Calculated properties

According to LC-ωPBE-D3(BJ)/SMD//B3LYP-D4, the oxidative attack of aqueous HO2⁻ on the Si–Ge bond of the SiH2(GeH3)–GeH3 cluster model of SiGe (extra explicit H2O: 2, etchant: 1 mol/L, reaction type: multistep oxidation) (remark: this method missed its lab check; ωB97M-V's barriers for Ge and SiGe are far above those from measured etch rates) has a Gibbs energy barrier at 25 °C (largest rise from the reactants or any minimum reached first) of 79.0 kJ/mol and a log10 of the Eyring rate per bond in s⁻¹ (25 °C, 1 mol/L of etchant) of -1.0.
At the r2SCAN+rVV10 level, a single Pt adatom at a B step (with a triangular microfacet) of Ru(0001) (remark: this method missed its lab check on barriers; the program warned about an electronic state; the slab's magnetism may be an artefact) shows a hopping barrier on the upper terrace of 0.346 eV, a barrier for descending the step by a hop, from its upper edge of 0.407 eV, a Ehrlich-Schwoebel barrier by a hop (descent saddle less terrace saddle) of 0.128 eV, a barrier for descending the step by exchange, from its upper edge of 0.744 eV and a Ehrlich-Schwoebel barrier by exchange (descent saddle less terrace saddle) of 0.465 eV.
According to r2SCAN+rVV10, Sb replacing Si at the CoSi2(111)/graphene-bilayer coincidence interface (Si-terminated CoSi2) (energetically most stable site, solute density 1 per 1.10 nm², commensurate at 3:7 surface cells, rotated through 10.9°, graphene lattice strained by 0.1% and 0.1%) (remark: an idealized interface, with no sites tried inside the graphene) has a shortest Sb-Co distance from the solute of 2.47 Å, a shortest Sb-Si distance from the solute of 2.88 Å, a shortest Sb-C distance from the solute of 3.07 Å, a Bader charge of the Sb solute of 0.31 e, a Hirshfeld magnetic moment of the Sb solute of 0.00 μB and a Voronoi volume of the Sb solute of 21.8 Å³.
According to LDA on r2SCAN+rVV10 geometries, an unsupported 6-cation-layer Hf0.5Zr0.5O2 (-111) slab cleaved from the monoclinic P21/c phase (Hf and Zr in alternate planes, bare, doped with 1 N for O and 1 F for O per 44 Å² cell, dopants in the second cation layer) (remark: the same calculation in r2SCAN+rVV10 missed its lab check) has a segregation energy from the film's middle (negative if favorable) of -0.144 eV per N.
At the HSE level, a lithium substitutional on magnesium in magnesium oxide (MgO) (charge 0, spin 1/2, about C4v symmetry, nucleus: Mg with 6 O at 2.06 to 2.14 Å, 2.14 Å from the atom with the most spin, mean of 4 alike) (remark: HSE06, which gave the structure, may spread the hole too far; the isotropic part lacks core polarization) shows an isotropic ²⁵Mg hyperfine coupling a of 2.21 MHz and an axial ²⁵Mg hyperfine coupling b (A∥ = a + 2b) of -0.19 MHz.
At the RPBE//r2SCAN+rVV10 level, the reaction 1/2 O2(g) → O(surface) on dimerized Ge(100)-(2×1) surface with one H per dimer atom, after 1.6 O/nm² are adsorbed (in-plane supercell area: 1.28 nm2) (remark: r2SCAN+rVV10 missed its lab check on metals; a rebuilt layer, which a real surface needn't reach) shows a mean reaction energy (from zero up to this coverage) of -2.24 eV and a mean reaction energy (from 0.8 per nm² up to this coverage) of -2.26 eV.
At the r²SCAN level, a Ga atom (with a share of the trapped electrons; neighbours O at 1.88, 1.90 and 1.91 Å; nearest metal Ga at 2.44 Å; 2.62 Å from the defect) at an O vacancy holding one H (charge -1; as H on metal; the missing O was bonded to 1 In, 2 Ga and 1 Zn; nearest metals Ga at 1.7 Å, Zn at 2.1 Å, In at 2.3 Å, Ga at 2.6 Å and Ga at 3.4 Å) in a-In–Ga–Zn–O with cation ratio In:Ga:Zn = 1:4:1 (remark: not checked against measurements; a learned potential made the glass; metals trap two of the electrons, and in HSE06 such forms are almost never as stable as charge +1; includes a lasting rearrangement of the glass; without the cell's charged background, about 0.2 eV higher per unit of positive charge; with the core hole its sign may differ) shows an initial-state Ga 1s binding-energy shift (relative to its element's mean in the defect-free film) of 0.13 eV and an initial-state Ga 1s binding-energy shift (relative to the same atom without the defect) of 0.23 eV.
At the r²SCAN level, rhodium silicide (RhSi) in P213 (B20 structure, (001)[100] slip system sheared, remaining stresses relaxed) shows a true shear stress (at 1.4% shear strain) of 1.44 GPa, a true shear stress (at 3.5% shear strain) of 3.57 GPa, a true shear stress (at 7% shear strain) of 6.96 GPa, a true shear stress (at 10.5% shear strain) of 9.96 GPa, a true shear stress (at 14% shear strain) of 12.1 GPa and a true shear stress (at 15.8% shear strain) of 12.6 GPa.
At the HSE level, arsenic atom replacing gallium in a free-standing GaSe monolayer (remark: such sites, shapes and spins missed their lab check) shows a net spin moment (charge 0) of 0.0 μB, a distance from the As atom to its nearest neighbour, Se (charge 0) of 2.41 Å, a Bader charge of the As atom (charge 0) of 0.08 e, a net spin moment (charge -1) of 1 μB, a distance from the As atom to its nearest neighbour, Ga (charge -1) of 2.42 Å and a Bader charge of the As atom (charge -1) of 0.00 e.
According to r2SCAN with a full core hole, an O atom (neighbours In at 2.03 Å (which has 5 O), In at 2.12 Å (5 O), In at 2.17 Å (5 O); 2.7 Å from the defect) at an O vacancy (charge 0; the missing O was bonded to 3 In; nearest metals In at 1.7 Å, In at 2.1 Å, In at 2.5 Å, In at 3.1 Å and In at 3.1 Å) in amorphous In-Ga-Zn oxide (In:Ga:Zn = 4:1:1) (1 eV broadening, energy scale calibrated to ZnO's measured peak) (remark: not checked against measurements; a learned potential made the glass; it may ionize in a larger cell) has a peak cross-section of the O K-edge absorption (1st of 4 peaks) of 0.92 Mb, a peak cross-section of the O K-edge absorption (2nd of 4 peaks) of 0.72 Mb, a peak cross-section of the O K-edge absorption (3rd of 4 peaks) of 0.75 Mb and a peak cross-section of the O K-edge absorption (4th of 4 peaks) of 0.48 Mb.
According to PBEsol ΔSCF on r2SCAN+rVV10 geometries, a C atom (bonded to 3 H and N; C-N 1.46 Å; one of 2 alike) of intact adsorbed Hf(NEtMe)4 on HfO2(-111) (monoclinic, fluorinated, F coverage 18.3 nm⁻²) (at a coverage of 0.76/nm²) (remark: not checked against measurements; the surface is metastable, as it has a lower form; a bond of the surface opens) has a core-level C 1s binding-energy shift (relative to C bonded to 3 H and N in gaseous Hf(NEtMe)4, a mean over 4 such atoms) of 0.33 eV.
At the PBEsol on HSE06 geometries level, a defect pair of an yttrium substitutional on germanium and interstitial hydrogen in quartz-type germania (charge +1, spin 1/2, about C1 symmetry, nucleus: Y with 7 O at 2.01 to 3.03 Å, part of the defect, 3.03 Å from the atom with the most spin) (remark: a lower, rearranged state exists) shows a net spin on the atom (in its Voronoi cell) of -0.003 electrons.
According to PBEsol on r2SCAN geometries, an extra Be atom in amorphous Ni60Nb40 (relaxed from the largest voids, mean over sites) (remark: the same calculation in r2SCAN missed its lab check; a learned potential made the glass; other atoms move most in some hops; single hops understate the barrier to diffusion) has a barrier of the easiest single hop of 1.12 eV.
At the BEEF-vdW on rev-vdW-DF2 geometries level, an ordered monolayer of the thiol C11H22S (R-SH → RS* + H*, R = undec-10-enyl, H* on a surface anion) on bare rutile SnO2(110) (2.33 molecules per nm², 1 per cell) (remark: not checked against measurements; sensitive to the slab's thickness) shows a reaction energy per molecule (from the uncoated surface and the gas, negative if favourable) of -2.18 eV.
According to TASK on r2SCAN+rVV10 geometries, substitutionally doped 2H-WSe2 (P63/mmc, V on W, site fraction 12.5%, N_V = 2.0×10²¹ cm⁻³) (non-SOC calculation, bulk layered phase, ordered array of charge-neutral dopants, undoped lattice constants from r2SCAN+rVV10) (remark: not checked against measurements; one dopant per cell can't show mixed charge states) has a number of free holes per dopant of 1.
At the LDA on r2SCAN+rVV10 geometries level, Mg(Hf) substitutional point defect at the 180° domain wall with (100) wall plane in FE orthorhombic Pca2_1 Hf0.5Zr0.5O2 (tetragonal order reversed, polar layers in registry, cation planes alternating along the c axis, q = -2 e, defect site (0, 0, 0) referred to the non-polar parent cell, 1 defect / 51 Å² of wall) (remark: not checked against measurements; uncorrected for its images' field, which can attract the wall) shows a size of its energy difference between the two domains of 0.005 eV.
At the DD-PBE0 on HSE06 geometries level, a rhodium substitutional on zinc in zinc oxide (ZnO) (defect charge +1, total spin 1, approximate point group C3v) shows a net spin on all the O atoms of 0.52 electrons, a net spin on all the Rh atoms of 1.44 electrons and a net spin on all the Zn atoms of 0.04 electrons.
At the HSE level, oxygen vacancy (V_O) close to the interface between amorphous HfO2 and amorphous Al2O3 (layer: amorphous Al2O3, distance from interface 1: 5.0 Å, bonded atoms: 3 Al) (remark: one site in one model) shows a net spin moment (charge state +2) of 0.00 μB and a shortest distance across the vacancy, Al-Al (charge state +2) of 3.49 Å.
At the optB86b-vdW on r2SCAN geometries level, vacancy-assisted germanium migration in titanium carbide (TiC) in Fm-3m (replacing carbon, with a carbon-site vacancy as its partner) (remark: not checked against measurements; activation energies built on it missed their lab check) shows a migration barrier (in all three dimensions) of 2.66 eV and a top of the highest hop in which the guest moves (above the lowest guest-vacancy pair) of 2.26 eV.
At the PBEsol on HSE06 geometries level, Ge on Al's site next to Hf on Al's site in alpha-Al2O3 in R-3c (charge -1, spin 1/2, about C3 symmetry, nucleus: Ge with 3 O at 2.01 Å, part of the defect and with the most spin) shows a quadrupole coupling eQVzz/h of ⁷³Ge of 124 MHz and a net spin on the atom (in its Voronoi cell) of 0.415 electrons.
At the PBE0-D3(BJ)/SMD//B3LYP-D4 level, the aqueous cleavage of the Zn-O bond of Zn(OH)(H2O)2-OGa(OH)2(H2O) (a cluster model of an oxide of In, Ga, Zn or Sn, such as IGZO or ITO) by H3PO4 (3 further explicit waters, etchant at 1 mol/L, a path on which the metal first binds the new group) (remark: this method missed its lab check; the metal has fewer neighbors than in many solids, so may react far more easily than its film; the metal may hold too few waters; ωB97M-V's barriers on metals are below measured ones; forms with a further bridge, which can be much lower, were left out) shows a Gibbs energy barrier at 25 °C (largest rise from the reactants or any minimum reached first) of 16.5 kJ/mol and a log10 of the Eyring rate per bond in s⁻¹ (25 °C, 1 mol/L of etchant) of 9.9.
According to harmonic transition-state theory on r2SCAN+rVV10//rev-vdW-DF2, the reaction MoOCl3* → MoCl3* + O* on Mo(110) precovered with 14.3 Al per nm² (1.12 nm² cell) (remark: the same calculation in rev-vdW-DF2 missed its lab check on clean surfaces' barriers; it may split as it lands; may be too fast, as any rise to the separated fragments isn't counted; further bonds break past the saddle) has a log10 of the forward rate constant in s⁻¹ (200 °C) of 10.5, a log10 of the forward rate constant in s⁻¹ (300 °C) of 10.9 and a log10 of the forward rate constant in s⁻¹ (400 °C) of 11.2.
According to r2SCAN+rVV10, Sn_5 cluster on 1L-WS2 (most stable of the structures adsorbed flat) has a shortest Sn-Sn distance within the cluster of 2.84 Å, a shortest distance to a surface S atom of 2.79 Å, a net Bader charge on the cluster of 0.52 e, a net Hirshfeld spin moment on the cluster of 0.0 μB and an adhesion energy against the free cluster frozen in this shape (positive if bound) of 1.09 eV.
At the rev-vdW-DF2 level, SiH3CH3(ads) → SiH2CH3(ads) + H(ads) on CoSi2(111) (Si termination, Co precoverage 5.4 nm⁻²) (periodic surface cell of 1.12 square nanometres) (remark: this method missed its lab check on clean surfaces' barriers; the saddle has no imaginary mode on a rigid slab) shows a reverse activation barrier from the separately adsorbed products of 0.75 eV and an energy of the transition state relative to the gas-phase reactant of -1.81 eV.